First-principles data

DFT (PBEsol) predicts that Mg2Cd2S3Se [P4/mmm] has a density of states within about 0.4 eV of the Fermi level of 0.086 states/eV per atom, a shear modulus (Hill average) of 42.43 GPa, a Young's modulus (Hill average) of 107.9 GPa, an elastic constant C11 of 142.1 GPa, an elastic constant C12 of 46.50 GPa and an elastic constant C13 of 47.16 GPa.

r²SCAN+rVV10 predicts that Mg_Ni in ilmenite nickel titanate [R-3, rhombohedral] (1/8 substitution) (remark: not the ground state; doubtful: it includes the strain energy of another functional's geometry) has a substitution energy of -3.82 eV.